{"compound": "intermetallic La2Ag3ZnGa4", "space_group": "P-4m2", "method": "r2SCAN", "ΔH_f [eV/atom]": -0.45}
{"compound": "MgMo4Ir5", "space_group": "P4/mmm", "method": "r2SCAN", "ΔH_f [eV/atom]": -0.33}
{"compound": "Ba2AgGe2Si", "space_group": "Fmmm", "method": "r2SCAN", "ΔH_f [eV/atom]": -0.58}
{"compound": "strontium magnesium vanadium oxide (SrMg2V2O8)", "space_group": "I4_1cd", "method": "r2SCAN", "ΔH_f [eV/atom]": -2.94}
{"compound": "Ni3PtO2(BO3)2", "space_group": "C2/m", "method": "r2SCAN+U", "ΔH_f [eV/atom]": -1.69}
{"compound": "CsAuPSe2S", "space_group": "C2/m", "method": "r2SCAN+rVV10", "ΔH_f [eV/atom]": -0.64}
{"compound": "bismuth gold sulfide (BiAuS2)", "space_group": "P1", "method": "r2SCAN+rVV10", "ΔH_f [eV/atom]": -0.19}
{"compound": "Zr3Ti3Ge2P", "space_group": "P-62m", "method": "r2SCAN", "ΔH_f [eV/atom]": -1.01}
{"compound": "scandium nickel silicide (ScNi2Si3)", "space_group": "I4/mmm", "method": "r2SCAN", "ΔH_f [eV/atom]": -0.68}
{"compound": "PuRhAsH", "space_group": "P4/nmm", "method": "r2SCAN", "ΔH_f [eV/atom]": -0.90}
{"compound": "intermetallic HfPtAuZn", "space_group": "F-43m", "method": "r2SCAN", "ΔH_f [eV/atom]": -0.68}
{"compound": "GaH2P3O10", "space_group": "P21/c", "method": "r2SCAN", "ΔH_f [eV/atom]": -2.08}
{"compound": "Sr2PdGa3Al4", "space_group": "P-4m2", "method": "r2SCAN", "ΔH_f [eV/atom]": -0.50}
{"compound": "FeGa2Se2S2", "space_group": "C2", "method": "r2SCAN", "ΔH_f [eV/atom]": -0.67}
{"compound": "protactinium uranium titanium oxide (PaUTi2O8)", "space_group": "P1", "method": "r2SCAN+U", "ΔH_f [eV/atom]": -3.56}
{"compound": "sodium calcium mercury fluoride (NaCa2HgF8)", "space_group": "Pmmm", "method": "r2SCAN", "ΔH_f [eV/atom]": -3.01}
{"compound": "Er2CF2", "space_group": "P-3m1", "method": "r2SCAN", "ΔH_f [eV/atom]": -2.77}
{"compound": "intermetallic Sc12Co5Al", "space_group": "Immm", "method": "r2SCAN", "ΔH_f [eV/atom]": -0.21}
{"compound": "barium indium silicide (Ba4InSi)", "space_group": "P-1", "method": "r2SCAN", "ΔH_f [eV/atom]": -0.41}
{"compound": "intermetallic Ta3V3Pt2", "space_group": "R32", "method": "r2SCAN", "ΔH_f [eV/atom]": -0.47}
{"compound": "full-Heusler Ni2ZrIn", "method": "r2SCAN", "ΔH_f [eV/atom]": -0.44}
{"compound": "intermetallic La2Pt15Au2", "space_group": "R-3m", "method": "r2SCAN", "ΔH_f [eV/atom]": -0.49}
{"compound": "rubidium orthosilicate", "space_group": "P-1", "method": "r2SCAN", "ΔH_f [eV/atom]": -2.15}
{"compound": "K2Sc2Bi2O", "space_group": "I4/mmm", "method": "r2SCAN+rVV10", "ΔH_f [eV/atom]": -1.44}
{"compound": "yttrium tin selenide (Y3SnSe2)", "space_group": "Immm", "method": "r2SCAN+rVV10", "ΔH_f [eV/atom]": -1.71}
{"compound": "Ba5GaI4", "space_group": "I4/m", "method": "r2SCAN+rVV10", "ΔH_f [eV/atom]": -1.41}
{"compound": "RaV12S16", "space_group": "Cm", "method": "r2SCAN", "ΔH_f [eV/atom]": -1.38}
{"compound": "CeAgBr6", "space_group": "P-1", "method": "r2SCAN+rVV10", "ΔH_f [eV/atom]": -1.16}
{"compound": "intermetallic Sr2RhZn5", "space_group": "I4mm", "method": "r2SCAN", "ΔH_f [eV/atom]": -0.23}
{"compound": "Ru3ZnAl4", "space_group": "P4/mmm", "method": "r2SCAN", "ΔH_f [eV/atom]": -0.63}
{"compound": "YRuGeH", "space_group": "P4/nmm", "method": "r2SCAN", "ΔH_f [eV/atom]": -0.73}
{"compound": "Y4IrTe2S", "space_group": "P2/m", "method": "r2SCAN+rVV10", "ΔH_f [eV/atom]": -1.59}